DFT results

We ran r2SCAN meta-GGA on the (100) surface plane of calcium hafnium oxide Ca₂HfO₄ (space group Pbam, No. 55) (14.2 Å film) and found that its specific surface energy is 1.59 J/m².
When the (010) surface plane of Cu₂BaSb₂Se₆ (space group P1̄, No. 2) (20.4 Å film) is calculated with HSE06 hybrid DFT, the specific surface energy is 0.06 J/m².
We ran r2SCAN meta-GGA on the (110) surface plane of lanthanum uranium arsenide LaUAs₂ (space group P4/mmm, No. 123) (5.9 Å film) (remark: doubtful: it includes the strain energy of another functional's geometry) and found that its specific surface energy is 0.61 J/m².
When the (100) surface plane of In₆P₅As (space group C2, No. 5) (18.8 Å film) is calculated with r2SCAN meta-GGA, the specific surface energy is 0.72 J/m².
When the (100) surface plane of Ta₃Al₂ intermetallic (space group P4/mbm, No. 127) (10.4 Å film) is calculated with MACE-MPA-0 (machine-learned potential), the specific surface energy is 2.33 J/m².
When the (11-20) surface of Zn5Se3Te2 (space group R3m) (8.2 Å film) is calculated with PET-OMat-S+D3(BJ) (machine-learned potential), the specific surface energy is 0.45 J/m².
When the (110) surface plane of ScHfCuGa intermetallic (space group F4̄3m, No. 216) (6.9 Å film) is calculated with MACE-MPA-0 (machine-learned potential), the specific surface energy is 1.33 J/m².
We ran r2SCAN meta-GGA on the (101̄1) surface plane of ilmenite-type zinc metastannate (space group R3̄, No. 148) (8.7 Å film) and found that its specific surface energy is 1.88 J/m².
When the (112̄0) surface plane of SnGeSiO₆ (space group P312, No. 149) (9.6 Å film) is calculated with DFT-LDA (remark: doubtful: it includes the strain energy of another functional's geometry), the specific surface energy is 1.80 J/m².
When the (112̄0) surface plane of KPbBi intermetallic (space group P6₃mc, No. 186) (9.3 Å film) is calculated with PET-OMAD-S (machine-learned potential), the specific surface energy is 0.26 J/m².
We ran SevenNet-l3i5 (machine-learned potential) on the (100) surface of Pt2GeSi (space group Pmma) (4.9 Å film) and found that its specific surface energy is 0.66 J/m².
When the (112̄0) surface plane of Y₂CN₂O₂ (space group P3̄m1, No. 164) (5.5 Å film) is calculated with r2SCAN+rVV10, the specific surface energy is 1.29 J/m².
We ran DFT-LDA on the (001) surface plane of titanium zinc oxide Ti₂ZnO (space group Cmcm, No. 63) (6.2 Å film) (remark: doubtful: it includes the strain energy of another functional's geometry) and found that its specific surface energy is 1.80 J/m².
When the (110) surface plane of sodium radium iridium hydride NaRaIrH₆ (space group F4̄3m, No. 216) (11.2 Å film) is calculated with r2SCAN meta-GGA, the specific surface energy is 0.37 J/m².
When the (001) surface plane of potassium mercury selenide KHgSe (space group C2/m, No. 12) (7.2 Å film) is calculated with GGA-PBEsol, the specific surface energy is 0.15 J/m².
We ran BLYP on the (110) surface plane of Mg₃ScNi₄ intermetallic (space group P4/mmm, No. 123) (4.4 Å film) (remark: doubtful: it includes the strain energy of another functional's geometry) and found that its specific surface energy is 1.06 J/m².